Calculated properties

Formula  Space group  Case  Method  Remark  Result  expt.
Al6Ga6Ca4Li  Im-3m  -  r2SCAN meta-GGA  -  density 3.67 g/cm³; energy above competing phases 138 meV/atom; cohesive energy 3.14 eV/atom; states at Fermi level 0.49 per eV per atom  -
CrAgBaTeO6  F-43m  -  HSE06 hybrid DFT  -  highest vibration at Γ, without the longitudinal shift, in HSE06 816 cm⁻¹  -
MgKI3  Pnma  -  G0W0 from r2SCAN  -  calculated least direct gap by G0W0, before the exciton 5.39 eV  -
Li2SnSe2Cl2  R-3m  -  r2SCAN meta-GGA  -  shear modulus 11 GPa; Young's modulus 27 GPa  -
SnGeTe2  P63mc  (10-10) surface  r2SCAN meta-GGA  perhaps lowered by a distortion  surface energy 0.30 J/m2  -
Mo2Os2N  P63/mmc  -  vdW-DF-cx  -  density 15.39 g/cm³; energy above competing phases -22 meV/atom; states at Fermi level 0.56 per eV per atom  -
CuZn2As2O6  Pbam  -  r2SCAN+U  -  calculated band gap 1.72 eV  -
MgPmGe  I4/mmm  -  r2SCAN meta-GGA  -  resistivity at 300 K 45.8 μΩ cm  -
Cs4Al2O4(O2)  P2/m  -  r2SCAN meta-GGA  -  formation energy -2.18 eV/atom  -
LiGa2SnSb  R3m  -  r2SCAN+rVV10  -  shear modulus 36 GPa; Young's modulus 87 GPa  -
SnGe2O6  P42/mnm  gap: G0W0  r2SCAN with the gap of G0W0 from r2SCAN, with independent particles  -  highest principal long-wave refractive index 1.95; energy of the single oscillator that stands for its dispersion 11.7 eV  -
NiV3B5  Cmcm  -  GGA-PBEsol  -  bulk modulus 292 GPa  -
CaRu2H6  Pnma  -  r2SCAN meta-GGA  -  formation energy -0.32 eV/atom  -
LuB12 (110)  Fm-3m  -  r2SCAN meta-GGA  -  surface energy 2.67 J/m2  -
Ga4CdON4  P63mc  -  DD-r2SCANH with spin-orbit coupling  -  excess of the least direct gap over the band gap by DD-r2SCANH 0.00 eV  -
In2GaSiS3  P-3m1  -  r2SCAN with independent particles and HSE06's gap, at long wavelengths  -  long-wave birefringence by independent particles 0.107; long-wave refractive index by independent particles 2.69  -
PdNi6Co  Fm-3m  -  r2SCAN meta-GGA  -  density 9.52 g/cm³; energy above competing phases 43 meV/atom; cohesive energy 4.54 eV/atom; states at Fermi level 0.92 per eV per atom  -
Ga3AsS3  Pmn21  (100) surface  r2SCAN+rVV10  -  ionization potential 6.23 eV  -
Sn2CuCoTi2  P-4m2  -  r2SCAN meta-GGA  -  density 7.22 g/cm³; energy above competing phases -55 meV/atom; cohesive energy 4.45 eV/atom  -
Ta9Ir8AuGa2Ge7  P3m1  -  r2SCAN meta-GGA  -  calculated band gap 0.93 eV  -
TiAl7Cu4S16  R-3m  -  r2SCAN meta-GGA  -  formation energy -1.02 eV/atom  -
SnGa2ZnN4  I-42m  -  G0W0 with the Wannier-Mott model (from r2SCAN)  with the binding by the Wannier-Mott model  calculated optical gap by G0W0 and the Bethe-Salpeter equation 1.99 eV; energy of the lowest direct exciton by G0W0 and the Bethe-Salpeter equation 1.99 eV  -
CoYB4  Pbam  -  r2SCAN meta-GGA  -  calculated band gap 0.00 eV  -
LiBe2AlGe4S8Cl8  Cc  temperature: 300  r2SCAN meta-GGA  -  share of the heat-carrying phonons' scattering that is by four-phonon collisions at 300 K by the Boltzmann equation in r2SCAN 16.0 %; free path beyond which half of the heat is carried at 300 K by the Boltzmann equation in r2SCAN 16.9 nm  -
Co2CsAs2  P-3m1  -  r2SCAN+DMFT at 600 K with no U on the anions and a fixed double counting  -  daylight transmittance of a metal's 10 nm film by DMFT 49 %; paramagnet's gap in DMFT's optics 0.0 eV; weight of the conductivity under 0.5 eV by DMFT, as a share of the bands' 83 %; absorption coefficient at 5000 nm by DMFT 25.7 per μm; reflectance at 5000 nm by DMFT 79 %; solar absorptance of a flat surface by DMFT 54 %  -
Mg3K2Te4  Cm  -  r2SCAN+rVV10  -  density 3.49 g/cm³; cohesive energy 3.05 eV/atom  -
Cu2BaO4  Cmmm  -  the Bethe-Salpeter equation (on r2SCAN's bands)  -  binding energy of the lowest singlet exciton by the Bethe-Salpeter equation 1.394 eV; height of the first bright exciton above the lowest singlet 1229 meV; separation of the lowest singlet from the first that isn't dark 442 meV; total oscillator strength of the first bright exciton 0.17 per nm³; best-polarised oscillator strength of the first bright exciton 0.5 per nm³; height of the lowest singlet exciton above the lowest triplet 600.8 meV  -
TcSi  P-6m2  -  r2SCAN meta-GGA  -  density 7.49 g/cm³; cohesive energy 5.96 eV/atom; states at Fermi level 0.283 per eV per atom  TcSi (P213): density = 7.848 g/cm³ (X-ray)
Ni3Cd2TeO8  P4332  temperature: 300  Boltzmann equation in PET-OMat, on a structure that the potential relaxed and DFT didn't  -  mean width of the phonons, as a share of their frequency, at 300 K by the Boltzmann equation in a learned potential 2.20 %; share of the lattice thermal conductivity that is tunnelling between modes at 300 K by the Boltzmann equation in a learned potential 8.00 %; share of the heat-carrying phonons' scattering that is by four-phonon collisions at 300 K by the Boltzmann equation in a learned potential 5.0 %; free path beyond which half of the heat is carried at 300 K by the Boltzmann equation in a learned potential 89.9 nm  -
ordered Zr0.5Ti0.5Ru2Sn  P4/mmm  -  HSE06 hybrid DFT  -  calculated least direct gap 0.59 eV; density 10.29 g/cm³; energy above competing phases 7 meV/atom  -
rocksalt InSe  -  -  r2SCAN+rVV10  -  shear modulus 15 GPa; Young's modulus 42 GPa  -
BeHf4B7  P-6m2  -  r2SCAN meta-GGA  -  volume 10.2 Å³/atom  -